Crystal; Symmetry; Method; Result
PbTe3; I4/mmm; r2SCAN+rVV10; ρλ along the worst axis 13.6 ×10⁻¹⁶ Ω m²
LaCuGe; I4_1md; DFT-r2SCAN; ρλ along the worst axis 34.9 ×10⁻¹⁶ Ω m²
La6CoRh2Ir; R3; DFT-r2SCAN; ρλ along the worst axis 36.0 ×10⁻¹⁶ Ω m²
Sc2AsSe; P4/mmm; DFT-r2SCAN; ρλ along the worst axis 15.6 ×10⁻¹⁶ Ω m²
Ni2ZnAl2; P4/mbm; DFT-r2SCAN; ρλ along the worst axis 17.4 ×10⁻¹⁶ Ω m²
Hf3CoRu2; P4/mmm; DFT-r2SCAN; "ρλ along the worst axis 17.8 ×10⁻¹⁶ Ω m²; transport spin polarization Pt 20 %"
Mg15Bi; P-6m2; DFT-r2SCAN; ρλ along the worst axis 17.3 ×10⁻¹⁶ Ω m²
TiFeCo2Ir2Ga2; P-4m2; DFT-r2SCAN; "ρλ along the worst axis 84.7 ×10⁻¹⁶ Ω m²; transport spin polarization Pt 100 %"
Y2Zn5Al3; P-4m2; DFT-r2SCAN; ρλ along the worst axis 16.6 ×10⁻¹⁶ Ω m²
ScHfGe2; Amm2; DFT-r2SCAN; ρλ along the worst axis 37.1 ×10⁻¹⁶ Ω m²
diindium sulfide; P31m; r2SCAN+rVV10; ρλ along the worst axis 148 ×10⁻¹⁶ Ω m²
FeNi5; Cmmm; DFT-r2SCAN; "ρλ along the worst axis 9.30 ×10⁻¹⁶ Ω m²; transport spin polarization Pt 64 %"
Y2Ni3Ge; P6_3/mmc; DFT-r2SCAN; ρλ along the worst axis 26.5 ×10⁻¹⁶ Ω m²
MgPd5Au2; I4/mmm; DFT-r2SCAN; ρλ along the worst axis 13.6 ×10⁻¹⁶ Ω m²
VNi4Pt; P2_1/m; DFT-r2SCAN; "ρλ along the worst axis 18.6 ×10⁻¹⁶ Ω m²; transport spin polarization Pt 7 %"
EuCoSiN; P4/nmm; DFT-r2SCAN; ρλ along the worst axis 76.1 ×10⁻¹⁶ Ω m²